| Formula | Space group | Method | Energy relative to the C2 order with 33% unlike pairs [meV/atom] |
|---|---|---|---|
| TeSe5 | P1 | PBE+D3(BJ) | -7.217 |